Calculated properties

(010)-oriented monoclinic Be2MgSe3 surface (No. 9), MgBeSe termination above Se, from the bulk band edges / HSE06 / E_vac − E_CBM: 2.76 eV